Simulation summary

With r2SCAN+rVV10, we obtain for a surface Ru atom (bonded to 6 Al and 4 Ru, and to Br of the adsorbate; 0.1 Å above the adsorbate-free surface's top heavy atom; one of 2 alike) beside intact adsorbed SiBr4 on bare (110) face of RuAl (θ = 1.00 nm⁻²) (remark: at best metastable, as a reacted form is lower) a length of the shortest ruthenium–aluminum bond of 2.58 Å, a largest bond length d(Ru–Al) of 2.63 Å, a shortest Ru–Ru bond of 2.95 Å, a longest Ru–Ru bond of 3.07 Å and a surface–adsorbate Ru–Br bond length of 2.65 Å.